Calculated properties

C₂₆H₃₄N₄ [P-1]; GAM (remark: doubtful); hole conductivity effective mass (directional harmonic mean) 3.085 m0
Cu4InGaAl2S8 [Amm2], +2% uniaxial strain along [100]; DFT-PBEsol; hole conductivity effective mass (directional harmonic mean) 0.412 m0; energy relative to the unstrained structure 2.149 meV/atom; axial stress under uniaxial loading (tensile positive) 1.911 GPa
Cs2 Mg1 Sn1 Te4 [I-42m]; DFT-PBEsol; hole conductivity effective mass (directional harmonic mean) 0.486 m0; modulus of rigidity (Hill average) 8.92 GPa; Young's modulus (Voigt–Reuss–Hill average) 22.74 GPa; elastic constant C11 29.12 GPa; elastic constant C12 9.54 GPa
C₄H₂₁NO₆ [P2₁/m], at 1 GPa; DFT (LDA) (remark: doubtful: the cell isn't fully relaxed); hole conductivity effective mass (directional harmonic mean) 4.768 m0
B2 O6 Pt1 Sr1 [R-3], -3.6% biaxial strain in the (0001) plane, other dimensions held; DFT-r2SCAN; hole conductivity effective mass (directional harmonic mean) 2.065 m0; mean in-plane stress σ∥ (positive = tensile) -14.88 GPa
Bi4 Br2 Ru1 [I4/m], +3% biaxial strain in the (110) plane, other dimensions held; vdW-DF-cx (remark: doubtful); hole conductivity effective mass (directional harmonic mean) 3.135 m0
C₆H₁₀F₆N₂Si [P2/c], at 2 GPa; r2SCAN+D3(BJ) (remark: doubtful); hole conductivity effective mass (directional harmonic mean) 4.434 m0
Cd4 Ge1 O8 Si1 [P2/m], +1.6% biaxial strain in the (010) plane; DFT (LDA); hole conductivity effective mass (directional harmonic mean) 1.748 m0
Rb2MgCdF6 [Fm-3m], +2% biaxial strain in the (001) plane, other dimensions held; DFT-PBEsol (remark: doubtful: two programs disagree under PBEsol); hole conductivity effective mass (directional harmonic mean) 2.775 m0
AgCrP2S6 [P2/c]; rev-vdW-DF2 (remark: not the ground state; doubtful); hole conductivity effective mass (directional harmonic mean) 2.089 m0
As1 F1 Sr2 [R-3m]; HISS (remark: doubtful); hole conductivity effective mass (directional harmonic mean) 0.714 m0
C4 F6 I2 Te1 [C2/c]; r2SCAN+D4 (remark: doubtful); hole conductivity effective mass (directional harmonic mean) 7.375 m0